Calculated properties

formula & space group & case & theory & remark & result & experiment \\
\hline
ZnIn₂SiO₆ & P6̄m2 & - & r²SCAN & - & density 5.997 g/cm³; mean distance to the nearest neighbour 1.899 Å; lattice constant a 3.348 Å; mean distance from the Si site to its 5 nearest neighbours 1.818 Å & - \\
LN & P2₁/c & uniaxial strain ∥ [010]: -1.5% & PBEsol & - & lattice constant a 6.250 Å; lattice constant b 8.068 Å; lattice constant c 9.451 Å; density 4.121 g/cm³; mean distance to the nearest neighbour 1.902 Å; shortest distance from Li to its first shell of neighbours 1.902 Å & unstrained LiNbO3 (R3c): density = 4.7 g/cm³ (single crystal, Li-deficient) \\
zinc-blende tin carbide & - & - & MACE-MPA-0 (machine-learned potential) & - & shear modulus (Hill average) 48.29 GPa; Young's modulus (Hill average) 129.3 GPa; elastic constant C11 166.9 GPa; elastic constant C12 117.6 GPa; elastic constant C44 75.56 GPa; Poisson's ratio (Hill average) 0.339 & - \\
scandium indium nitride (Sc₅InN₆) & C2/m & biaxially strained by +1% in the (001) plane & PBE & - & longest distance from In to its first shell of neighbours 2.356 Å; strain normal to the (001) plane -0.652 % & - \\
lanthanum gadolinium vanadium oxide (LaGdV₂O₆) & P4/mmm & 4 GPa & PBE+U & not the ground state; doubtful & magnetic moment 0.94 μB/atom & - \\
titanium mercury carbide (Ti₂HgC₂) & P4mm & uniaxial strain ∥ [110]: -0.75% & LDA & - & calculated band gap 0.00 eV & - \\
lead sulphide & P6₃/mmc & - & PBE & - & calculated smallest direct gap 1.443 eV & PbS (rocksalt, Fm-3m): smallest direct gap = 0.41 eV (300 K, direct) \\
wurtzite zinc(II) selenide & P6₃mc & - & PBE & - & density 5.066 g/cm³; mean distance to the nearest neighbour 2.485 Å; lattice constant a 4.052 Å; lattice constant c 6.656 Å; mean distance from the Se site to its 4 nearest neighbours 2.486 Å & density = 5.26 g/cm³ (wurtzite, 300 K), a = 4.003, c = 6.54 Å (wurtzite) \\
Al4C2Ge & R3m & - & PET-OMat-S (machine-learned potential) & without LO-TO splitting & highest zone-center phonon 805 cm-1 & - \\
Eu-Co-Al compound EuCoAl & Pnma & - & PBE+U & - & largest spin moment on one atom 6.740 μB & - \\
AgTaO3 & R-3c & - & PBEsol & - & hole mass (harmonic mean over directions) 1.678 m_e & - \\
gallium aluminum phosphide (Ga₃Al₄P₇) & R3m & R3m ordering, 14% unlike pairs & LDA & doubtful: it includes the strain energy of another functional's geometry & energy relative to the R3m order with 43% unlike pairs -1.846 meV/atom & - \\